First-principles data

* SiH2Cl2 on an initially clean TiO2(001) surface, anatase polymorph, coverage 0.78 per nm², reacted: split into SiH2Cl (on O and Ti) and Cl (on Ti), 1 Si-Cl bond opened: ωB97M-V//r²SCAN+rVV10 (remark: not checked against measurements; the real surface's reconstruction is left out; the surface is metastable, as it has a lower form; other products may be lower) ΔE_ads, reactive, from the gas phase (exothermic < 0) -2.68 eV
* gaseous Ir(iPr-amd)(C2H4)⁺, doublet, cation of: (N,N'-diisopropylacetamidinato)(ethylene)iridium: ωB97X-D3(BJ) N–Ir–N angle 65 deg
* TS-2 of aqueous OH⁻ attack cleaving the Ge–Ge bond in GeH2(GeH3)-GeH3, a germanium cluster model, no further explicit waters, etchant at 1 mol/L, associative path; at this point: Ge-Ge breaks: ωB97M-V/SMD//B3LYP-D4 Wiberg bond index (WBI) for the Ge-Ge bond to the departing group 0.49, net atomic charge of the germanium centre from intrinsic atomic orbitals 0.55 e, IAO charge q(Ge) of the leaving atom -0.14 e
* amorphous Al2O3 on amorphous In3GaZn2O8, O atom (bonded to 3 Al at 1.74 to 1.91 Å; 2.8 Å from the defect's centre; 3.2 Å into the amorphous Al2O3 from the interface) at an O vacancy with added N (charge 0; spin moment 1 μB; 5.3 Å into the amorphous Al2O3 from the interface) in a stack: HSE06 ΔSCF (remark: atoms' shifts narrowly missed their lab check; one small model of the interface; the mean of any spin-split line) O 1s binding energy shift relative to the average inside the defect-free amorphous Al2O3 -0.41 eV